crystal, case, functional, result
second transition state in the aqueous cleavage of the Si-O bond of SiF3-OSO2OH (a cluster model of SiO2 in sulfuric acid) by water (helped by H3PO4), "3 further explicit waters, etchant at 1 mol/L, associative path; at this point: Si-O forms", ωB97M-V/SMD//B3LYP-D4, Wiberg index of the scissile Si–O bond to the leaving group 0.61; IAO partial charge of the central Si 2.05 e; charge of the departing O atom in the intrinsic atomic orbital basis -0.95 e
α-SiO2(0001) (quartz) with 9.7 geminal Si–OH groups per nm², "surface O atom (bonded to H and Si, and to Ta of the adsorbate; donating an H bond to O; 0.2 Å above the adsorbate-free surface's top heavy atom) beside intact adsorbed TaCl5, adsorption density 0.70 nm⁻²", r²SCAN+rVV10, bonded O–H distance 0.99 Å; bonded O–Si distance 1.68 Å; interatomic distance of the O-Ta bond (substrate to adsorbate) 2.28 Å; H-bond distance between its own H and the accepting O atom 1.84 Å